Within rev-vdW-DF2, the Si/Ti-terminated C54-TiSi2(131) surface with one top-plane Ti atom replaced by Rh (axes chosen so that a < b < c) is found to have a signed vertical distance of Rh above the clean slab's top atoms of -0.42 angstrom, an off-site relaxation distance of rhodium of 0.39 angstrom, a r(Rh–nearest Si) of 2.44 angstrom, a r(Rh–nearest Ti) of 2.84 angstrom, a Bader charge on Rh of -0.91 e and a maximum host-atom displacement of 0.13 angstrom.
Rh_Ti in Al3Ti(110) (Al-terminated, site depth 1.3 Å) was studied in rev-vdW-DF2, where its signed vertical distance of Rh above the clean slab's top atoms equals -1.49 angstrom, its off-site relaxation distance of rhodium equals 0.24 angstrom, its r(Rh–nearest Al) equals 2.50 angstrom, its Bader charge on Rh equals -2.12 e and its maximum host-atom displacement equals 0.08 angstrom.
Rh_Ta in TaSi2(10-12) (Si-terminated, site depth 0.8 Å) was studied in rev-vdW-DF2, where its signed vertical distance of Rh above the clean slab's top atoms equals -1.06 angstrom, its off-site relaxation distance of rhodium equals 0.28 angstrom, its r(Rh–nearest Si) equals 2.39 angstrom, its r(Rh–nearest Ta) equals 3.00 angstrom, its Bader charge on Rh equals -0.83 e and its maximum host-atom displacement equals 0.49 angstrom.
Within rev-vdW-DF2, Al/Sc-terminated Al3Sc(111) with one Al atom 4.9 Å below the surface replaced by Rh is found to have a signed vertical distance of Rh above the clean slab's top atoms of -4.93 angstrom, an off-site relaxation distance of rhodium of 0.04 angstrom, a r(Rh–nearest Al) of 2.76 angstrom, a r(Rh–nearest Sc) of 2.94 angstrom, a Bader charge on Rh of -2.11 e and a maximum host-atom displacement of 0.16 angstrom.
Rh in place of one Al atom in the top plane of the Al/Rh-terminated RhAl(110) surface was studied in rev-vdW-DF2, where its signed vertical distance of Rh above the clean slab's top atoms equals 0.01 angstrom, its off-site relaxation distance of rhodium equals 0.01 angstrom, its interatomic distance between Rh and the closest other Rh equals 2.66 angstrom, its r(Rh–nearest Al) equals 2.82 angstrom, its Bader charge on Rh equals -0.33 e and its maximum host-atom displacement equals 0.17 angstrom.